## bare copper(111), inhibitor layer of 2,2,6,6-tetramethyl-3,5-heptanedione (enol) (bound by Hthd → C11H19O2* + ½ H2), in-plane cell area 1.48 nm²
optB88-vdW//r2SCAN+rVV10 results
remark: r2SCAN+rVV10 missed its lab check on layers' densities and losses
θ_sat, until sites run out or further molecules gain over 0.5 eV less than the first: 1.3 molecules per nm²

## a-Ta2O5 with a surface OH coverage of 4.7 per nm², inhibitor layer of aniline (bound by aniline + OH* → C6H6N* + H2O), in-plane cell area 1.27 nm²
optB88-vdW//r2SCAN+rVV10 results
remark: r2SCAN+rVV10 missed its lab check on layers' densities and losses; one patch of a glass that a learned potential made; the full layer is unfavourable at 200 °C and 100 Pa; the slab has a lower form
θ_sat, until sites run out or further molecules gain over 0.5 eV less than the first: 3.9 molecules per nm²

## bare molybdenum(110), inhibitor layer of bis(dimethylamino)dimethylsilane (bound by SiMe2(NMe2)2 → SiC6H17N2* + ½ H2), in-plane cell area 1.54 nm²
rev-vdW-DF2//r2SCAN+rVV10 results
remark: r2SCAN+rVV10 missed its lab check on layers' densities and losses; the full layer is bonded otherwise than a lone molecule
θ_sat, until sites run out or further molecules gain over 1.5 eV less than the first: 2.0 molecules per nm²

## SiOCH model surface of methylated a-SiO2 (2.8 Si-CH3/nm², 1.4 OH/nm²), inhibitor layer of (tert-butyl)(dimethylamino)dimethylsilane (bound by SiMe2(tBu)(NMe2) + H* → SiC6H15* + C2H7N), in-plane cell area 1.45 nm²
optB88-vdW//r2SCAN+rVV10 results
remark: r2SCAN+rVV10 missed its lab check on layers' densities and losses; one more molecule would fit; one patch of a glass that a learned potential made; the slab may have a lower form
θ_sat, until sites run out or further molecules gain over 0.6 eV less than the first: 0.7 molecules per nm²

## bare ruthenium(0001), inhibitor layer of butylamine (bound by BuNH2 → C4H10N* + ½ H2), in-plane cell area 1.57 nm²
RPBE//r2SCAN+rVV10 results
remark: r2SCAN+rVV10 missed its lab check on layers' densities and losses
θ_sat, until sites run out or further molecules gain over 1.1 eV less than the first: 2.5 molecules per nm²

## bare TiN(100), inhibitor layer of trimethylamine (bound by NMe3 → C3H8N* + ½ H2), 1.78 nm² cell
r2SCAN+rVV10 results
remark: this method missed its lab check on layers' densities and losses; its electronic state is in doubt; this layer may not form
θ_sat, until sites run out or further molecules gain over 0.5 eV less than the first: 2.8 molecules per nm²

## a-Al2O3 with a surface OH coverage of 7.2 per nm², inhibitor layer of iodoethane (bound by EtI + H* → C2H5* + HI), in-plane cell area 1.11 nm²
optB88-vdW//r2SCAN+rVV10 results
remark: r2SCAN+rVV10 missed its lab check on layers' densities and losses; one patch of a glass that a learned potential made; the full layer is unfavourable at 200 °C and 100 Pa; the slab has a lower form
θ_sat, until sites run out or further molecules gain over 0.6 eV less than the first: 4.5 molecules per nm²

## pristine RuO2(110), inhibitor layer of aniline (bound by aniline → C6H6N* + H*), in-plane cell area 1.18 nm²
rev-vdW-DF2//r2SCAN+rVV10 results
remark: r2SCAN+rVV10 missed its lab check on layers' densities and losses; another form of the layer is likelier; its electronic state is in doubt
θ_sat, until sites run out or further molecules gain over 0.6 eV less than the first: 1.7 molecules per nm²

## amorphous Si2N2O (1.7 NH2/nm², 3.4 OH/nm², 3.4 NH/nm²), inhibitor layer of butanethiol (bound by BuSH + NH2* → C4H9S* + NH3), in-plane cell area 1.18 nm²
optB88-vdW//r2SCAN+rVV10 results
remark: r2SCAN+rVV10 missed its lab check on layers' densities and losses; another form might fill its gaps; one patch of a glass that a learned potential made; the slab has a lower form; this layer may not form
θ_sat, until sites run out or further molecules gain over 0.6 eV less than the first: 1.7 molecules per nm²

## β-Si3N4(0001) slab carrying 6.0 OH and 6.0 NH surface groups per nm², inhibitor layer of bis(dimethylamino)dimethylsilane (bound by SiMe2(NMe2)2 + H* → SiC4H12N* + C2H7N), in-plane cell area 1.50 nm²
optB88-vdW//r2SCAN+rVV10 results
remark: r2SCAN+rVV10 missed its lab check on layers' densities and losses; the slab has a lower form
θ_sat, until sites run out or further molecules gain over 0.6 eV less than the first: 2.0 molecules per nm²

## bare Pt(111), inhibitor layer of (dimethylamino)trimethylsilane (bound by SiMe3(NMe2) → SiC5H14N* + ½ H2), 1.67 nm² cell
optB88-vdW//r2SCAN+rVV10 results
remark: r2SCAN+rVV10 missed its lab check on layers' densities and losses
θ_sat, until sites run out or further molecules gain over 0.8 eV less than the first: 1.8 molecules per nm²

## a-HfO2 with a surface OH coverage of 6.7 per nm², inhibitor layer of pentanenitrile (bound by BuCN + H* → C5H10N*), in-plane cell area 1.19 nm²
HSE06-D3(BJ)//r2SCAN+rVV10 results
remark: r2SCAN+rVV10 missed its lab check on layers' densities and losses; one patch of a glass that a learned potential made; this layer may not form
θ_sat, until sites run out or further molecules gain over 0.5 eV less than the first: 3.3 molecules per nm²

## bare W(110), inhibitor layer of trimethoxy(propyl)silane (bound by Si(nPr)(OMe)3 → SiC5H13O2* + CH2O* + ½ H2), 1.48 nm² cell
optB88-vdW//r2SCAN+rVV10 results
remark: r2SCAN+rVV10 missed its lab check on layers' densities and losses; its electronic state is in doubt
θ_sat, until sites run out or further molecules gain over 1.8 eV less than the first: 2.0 molecules per nm²

## bare Co(0001), inhibitor layer of aniline (bound by aniline → C6H6N* + ½ H2), 1.47 nm² cell
RPBE//r2SCAN+rVV10 results
remark: r2SCAN+rVV10 missed its lab check on layers' densities and losses
θ_sat, until sites run out or further molecules gain over 1.2 eV less than the first: 2.7 molecules per nm²

## hydroxyl-covered wurtzite ZnO(0001) (bridging OH coverage 5.6 nm⁻²), inhibitor layer of butanethiol (bound by BuSH + OH* → C4H9S* + H2O), in-plane cell area 1.44 nm²
optB88-vdW//r2SCAN+rVV10 results
remark: r2SCAN+rVV10 missed its lab check on layers' densities and losses
θ_sat, until sites run out or further molecules gain over 1.0 eV less than the first: 5.5 molecules per nm²

## hydroxylated m-ZrO2(-111) with 4.5 bridging OH/nm², inhibitor layer of aniline (bound by aniline + OH* → C6H6N* + H2O), in-plane cell area 1.33 nm²
ωB97M-V//r2SCAN+rVV10 results
remark: r2SCAN+rVV10 missed its lab check on layers' densities and losses
θ_sat, until sites run out or further molecules gain over 0.5 eV less than the first: 3.0 molecules per nm²